Computed values

## V2SSe3 in Pmn21, +1.5% biaxial strain in the (001) plane
r2SCAN+rVV10 results
cell parameter a: 3.387 angstrom
b-axis length: 6.003 angstrom
cell length c: 12.06 angstrom
density: 5.022 g/cm^3
average nearest-neighbor distance ⟨d_NN⟩: 2.406 angstrom
minimum distance from Se to its nearest neighbors: 2.451 angstrom

## BaPb2Te3 in P-3m1
DFT-LDA results
effective mass of electrons: 0.17 m_e

## VSe₂ in P-3m1, #164, spin polarization neglected
DFT-LDA results
calculated band gap E_g: 0.0 eV

## CrAu₃ in Pm-3m, #221, under biaxial strain of +2% in the (001) plane, other dimensions fixed
HSE06 hybrid DFT results
net magnetic moment μ: 1.2 μ_B/atom